Simulation summary

At the PET-OMAD-S (machine-learned potential) level, β-tungsten silicide ((10-10)-plane biaxial strain: +2.25%) shows an E_strained − E_unstrained of 18.88 meV atom⁻¹ and an average in-plane stress (σ_xx + σ_yy)/2 (tensile > 0) of 9.693 GPa.
At the GGA-PBE level, MgTiCo6C2 [No. 123] (+2% strain applied along the [100] axis) (remark: doubtful: the average over energy may be far from the value at the Fermi level itself, and can even change the other way) shows a density of states within about 0.2 eV of the Fermi energy of 0.448 states/eV per atom.
According to SevenNet-0 (machine-learned potential), ScIn2AlO6 [No. 146] (remark: without LO-TO splitting) has a highest optical phonon frequency at Γ of 623 cm-1.
At the GGA-PBE level, NaCrTeS4 [P2/m] (-3% uniaxial strain along [010]) shows a unit-cell parameter a of 6.457 Å, a lattice constant b of 3.584 Å, a lattice constant c of 7.307 Å, a crystallographic density D_x of 3.340 g/cm^3, a mean nearest-neighbor separation of 2.525 Å and a shortest S–neighbor distance in the first coordination shell of 2.433 Å.